With r2SCAN+U, we obtain for Sr2CoInO5 [Cmc21] an electron effective mass along c of 38 mₑ and an electron m* (∥ a) of 43 mₑ. Calculations on Cr₄TiSe₈ [P3̄m1] with r2SCAN meta-GGA yield a net magnetic moment μ of 0.92 μB/atom.